Computed values

HSE06+SOC run on rock-salt ScSb (space group Fm-3m) finished: undoped thermopower S at 300 K with relaxation time inversely proportional to the DOS = -1 μV/K, undoped thermopower S at 600 K with relaxation time inversely proportional to the DOS = -2 μV/K, undoped thermopower S at 900 K with relaxation time inversely proportional to the DOS = -3 μV/K
r2SCAN run on Co2 Ga1 Sb1 Ta2 (space group I-42d) finished: max. phonon frequency = 331 1/cm, highest LO phonon frequency at Γ = 331 1/cm, mean vibrational frequency = 194 1/cm, Debye characteristic temperature from the first moment of the phonon spectrum = 372 K, largest phonon DOS gap = 0 1/cm, zero-point vibrational energy (ZPVE) = 36.0 meV per atom
HSE06+SOC run on Cu2Al2Te3Se (space group C2), holes finished: thermoelectric power at 900 K and a carrier density of 1e+18 cm⁻³ = 646 μV/K, thermoelectric power at 900 K and a carrier density of 1e+19 cm⁻³ = 449 μV/K, thermoelectric power at 900 K and a carrier density of 1e+20 cm⁻³ = 262 μV/K, thermoelectric power at 900 K and a carrier density of 1e+21 cm⁻³ = 118 μV/K
HSE06+SOC run on BaSr2Sc2O6 (space group I4/mmm), electrons finished: largest ratio of power factor to scattering time at 300 K = 5.8 ×10¹⁰ W/(m K² s), largest ratio of power factor to scattering time at 600 K = 12 ×10¹⁰ W/(m K² s), largest ratio of power factor to scattering time at 900 K = 17 ×10¹⁰ W/(m K² s)